transition-state theory on optB88-vdW//r2SCAN+rVV10 gives the reaction Hf(NMe2)4 → C8H23HfN4* + H* (by C-H scission; Hf(NMe2)4 = tetrakis(dimethylamido)hafnium) at a full inhibitor layer of diethyl sulfide (bound by Et2S → C4H9S* + ½ H2; 2.7 per nm²), less one molecule per cell, on bare Cu(111) (1.48 nm² cell, gas at 10 Pa) (remark: not checked against measurements; with estimated vibrations) an Arrhenius activation energy of the reaction from the adsorbed state at 250 °C of 1.18 eV, a lg(k/s⁻¹) for the reaction starting from the adsorbed state, 250 °C of -1.5, a lg(k$_{rev}$/s⁻¹), T = 250 °C of 8.1 and a decadic logarithm of the reaction probability per incident molecule at 250 °C of -10.2.
transition-state theory on HSE06-D3(BJ)//r2SCAN+rVV10 gives the reaction O-H* + Mo(NMe2)4 → O-Mo(NMe2)3* + HNMe2 (Mo(NMe2)4 = tetrakis(dimethylamido)molybdenum) on methylated amorphous SiO$_{2}$ with 2.8 × 10¹⁴ Si-CH$_{3}$/cm² and 1.4 × 10¹⁴ OH/cm² (SiOCH model) (supercell area 1.45 nm², p$_{gas}$ = 10 Pa) (remark: r2SCAN+rVV10 missed its lab check on sticking probabilities; one patch of a glass that a learned potential made; the slab may have a lower form) an Arrhenius activation energy of the reaction from the adsorbed state at 250 °C of 0.09 eV, a lg(k/s⁻¹) for the reaction starting from the adsorbed state, 250 °C of 11.2 and a decadic logarithm of the reaction probability per incident molecule at 250 °C of 0.0.
transition-state theory on optB88-vdW//r2SCAN+rVV10 gives the reaction HfCpCl3 → Hf(C5H5)Cl2* + Cl* (HfCpCl3 = trichloro(cyclopentadienyl)hafnium) at a full inhibitor layer of (dimethylamino)trimethylsilane (bound by SiMe3(NMe2) → SiC5H14N* + ½ H2; 1.9 per nm²) on clean Ru(0001) (supercell area 1.57 nm², p$_{gas}$ = 10 Pa) (remark: not checked against measurements; from a constrained structure, not a true saddle; the inhibitors move aside, over an unknown barrier; the top may be a constrained point on the way into the layer; with estimated vibrations) an Arrhenius activation energy of the reaction from the adsorbed state at 250 °C of 0.40 eV, a lg(k/s⁻¹) for the reaction starting from the adsorbed state, 250 °C of 8.2, a lg(k$_{rev}$/s⁻¹), T = 250 °C of 4.1 and a log₁₀ of the forward reaction rate per surface site (s⁻¹) at 250 °C, back reaction ignored of -0.4.
transition-state theory on optB88-vdW//r2SCAN+rVV10 gives the reaction Hf(NMe2)4 → C8H23HfN4* + H* (by C-H scission; Hf(NMe2)4 = tetrakis(dimethylamido)hafnium) at a full inhibitor layer of thiophene (bound by thiophene → C4H4S*; 2.7 per nm²), less one molecule per cell, on clean W(110) (supercell area 1.48 nm², p$_{gas}$ = 10 Pa) (remark: not checked against measurements; with estimated vibrations) an Arrhenius activation energy of the reaction from the adsorbed state at 250 °C of 0.53 eV, a lg(k/s⁻¹) for the reaction starting from the adsorbed state, 250 °C of 3.4, a lg(k$_{rev}$/s⁻¹), T = 250 °C of 3.7 and a decadic logarithm of the reaction probability per incident molecule at 250 °C of -5.5.